{"formula": "BiSbTe2S", "sg": "#160", "case": "(0001) surface", "xc": "r2SCAN+rVV10", "remark": "from the mean of two unlike faces", "ionization potential (semilocal DFT) [eV]": 4.99, "electron affinity at the semilocal level [eV]": 4.53}
{"formula": "NiCr2Se4", "sg": "#227", "xc": "DFT (r2SCAN)", "crystallographic density D_x [g/cm^3]": 5.76, "E_hull (compound itself excluded from the hull) [meV per atom]": 17, "energy of cohesion [eV/atom]": 3.78, "N(E_F) [per eV per atom]": 0.63}
{"formula": "Tl2PbO4", "sg": "#62", "xc": "hybrid DFT (HSE06)", "calculated direct band gap [eV]": 2.29, "calculated fundamental gap including spin–orbit effects [eV]": 2.12, "crystallographic density D_x [g/cm^3]": 10.95, "E_hull (compound itself excluded from the hull) [meV per atom]": 65}
{"formula": "Ag2HgSnSe2S2", "sg": "C2", "xc": "r2SCAN+rVV10", "net magnetization [Bohr magnetons per atom]": 0.00}
{"formula": "Sr2SiSe4", "sg": "#14", "xc": "r2SCAN+rVV10", "cell volume per atom [Å³/atom]": 27.7}
{"formula": "CdAlAsSe", "sg": "#29", "xc": "a search for surface states (r2SCAN)", "calculated E_g(surface) [eV]": 1.74}
{"formula": "ordered TiGe0.125Si0.875", "sg": "#2", "xc": "DFT (r2SCAN)", "cell volume per atom [Å³/atom]": 14.9}
{"formula": "Sb(SeO4)F3", "sg": "#19", "xc": "HSE06+D3", "E_form [eV/atom]": -1.32}
{"formula": "Cs2PtC2H2", "sg": "#12", "xc": "DFT (r2SCAN)", "cell volume per atom [Å³/atom]": 21.9}
{"formula": "Ti3SnO8", "sg": "#3", "xc": "r2SCANh", "calculated direct band gap [eV]": 3.92, "calculated fundamental gap including spin–orbit effects [eV]": 3.77, "crystallographic density D_x [g/cm^3]": 5.12, "E_hull (compound itself excluded from the hull) [meV per atom]": 24}
{"formula": "2H-WS2", "xc": "r2SCAN+rVV10", "Fröhlich polaron coupling constant α_e of conduction-band electrons": 0.00, "large electron polaron binding energy [meV]": 0.100, "electron large-polaron effective mass [mₑ]": 0.544, "hole Fröhlich coupling constant α": 0.00, "large hole polaron binding energy [meV]": 0.100, "phonon-renormalized hole mass (Fröhlich polaron) [mₑ]": 0.661}
{"formula": "Li3AgNb8O22", "sg": "#1", "xc": "r2SCANh", "calculated direct band gap [eV]": 3.74, "calculated fundamental gap including spin–orbit effects [eV]": 3.62, "crystallographic density D_x [g/cm^3]": 4.95, "E_hull (compound itself excluded from the hull) [meV per atom]": 36}